Simulation summary

HfMnGe (P6̄2m) by DFT-r2SCAN -> incompressibility 125 GPa
SrFe₄V₂O₁₂ (R3m) by r²SCANh -> largest site-resolved magnetic moment 3.83 μB, saturation magnetic polarisation Js 0.00 T, E(lowest non-FM order) − E(FM) -203 meV per magnetic atom
Mg6Sc5Ti7S24 (P-3m1) by DFT-r2SCAN -> enthalpy of formation -1.8 eV/atom
Co3Rh5 (P63/mmc) by DFT-PBEsol -> theoretical density 11.38 g/cm3, formation energy with respect to competing phases 56 meV atom⁻¹, total DOS at the Fermi energy 1.18 per eV per atom
Mg₂ZnTe₃ (Cmc2₁) by DFT-r2SCAN -> incompressibility 41 GPa
MgVMo₃N₆ (P3̄1m) by DFT-r2SCAN -> theoretical density 6.65 g/cm3, formation energy with respect to competing phases 18 meV atom⁻¹, cohesive energy of the solid 5.58 eV/atom, total DOS at the Fermi energy 0.17 per eV per atom
Cs₂O (caesium oxide) (Fm3̄m) by DFT-r2SCAN -> enthalpy of formation -1.0 eV/atom; vs experimental value: Cs2O (anti-CdCl2 type, R-3m): formation enthalpy -346 kJ/mol
Co6B (P4/nbm) by DFT-r2SCAN -> magnetization M 1.4 Bohr magnetons per atom
Th₂W₂O₇ (Fd3̄m) by r²SCAN, by a search for non-collinear orders -> net magnetic moment (non-collinear calculation) 0.00 μB per formula unit
MnAg₂Au₂ (C2/m) by DFT-r2SCAN -> largest site-resolved magnetic moment 4.27 μB, saturation magnetic polarisation Js 0.60 T, absolute value of the spin polarization at EF 13 %, E(lowest non-FM order) − E(FM) 18 meV per magnetic atom
AgScMoO₅ (Pnma) by DFT-r2SCAN -> theoretical density 4.99 g/cm3, formation energy with respect to competing phases 75 meV atom⁻¹, cohesive energy of the solid 5.60 eV/atom
Th3P4-type Th₃As₄ by r²SCAN+rVV10 -> V/N 25 Å3/atom
Pt₂SnVSe₆ (P1̄) by r²SCAN+rVV10 (remark: the magnetic order is undecided) -> magnetization M 0.2 Bohr magnetons per atom
BaCaCl4F16 (I-4) by r²SCAN+rVV10 -> incompressibility 32 GPa
SrZnNiO₃ (Pmmn) by r²SCAN+U -> V/N 12 Å3/atom
Y₂RuO₆ (P3̄m1) by DFT-r2SCAN (remark: the magnetic order is undecided) -> magnetization M 0.2 Bohr magnetons per atom